r2SCAN+U gives CoMnAlO4 in P4_122 a mh (∥ ab) of 5.9 m_e and an effective hole mass along the crystallographic c axis of 13 m_e.
r2SCAN+rVV10 predicts that FrRbTe5 in Cm has an effective mass of electrons at an angle of 22° to [101] of 0.093 m_e, an effective mass of electrons at an angle of 20° to [10−1] of 3.0 m_e and an electron m* (∥ b) of 3.7 m_e.
DFT-r2SCAN gives LaIrPd in Imma a volume-specific absorption cross-section σ_abs/V of a small sphere in H₂O (400–700 nm) of 13 μm²/μm³ and a volume-specific absorption cross-section σ_abs/V of a small sphere in H₂O (700–1350 nm) of 3.5 μm²/μm³.
DFT-HSE06 predicts that Rb2Pr2PaSe6 in C2/m (remark: 4f levels left out) has a calculated bandgap energy of 2.03 eV.